Simulation summary

double perovskite GeLa$_{2}$MgO$_{6}$, Nb$_{\mathrm{Ge}}$, 1 in 4 | HSE | theoretical widest gap near the Fermi level 3.480 eV | theoretical gap between filled and empty levels 2.012 eV | net spin moment of the cell 1 μB | largest spin moment on one atom 0.487 μB